DFT results

Within HSE06, a S substitutional on O adjacent to a S substitutional on O (SO–SO) in monoclinic hafnium dioxide (charge -1, spin 1/2, on the O site with 3 Hf at a mean 2.08 Å and the O site with 3 Hf at a mean 2.08 Å, about C1 symmetry, nucleus: Hf with 7 O at 2.04 to 2.28 Å, 3.35 Å from the atom with the most spin) (remark: hardly checked against measurements for such a metal; the orbital term is left out, and may be large; the isotropic part lacks core polarization) is found to have a ¹⁷⁷Hf isotropic hyperfine parameter a_iso of -8.12 MHz and an axial part (A∥ − A_iso)/2 of the ¹⁷⁷Hf hyperfine tensor of 1.64 MHz.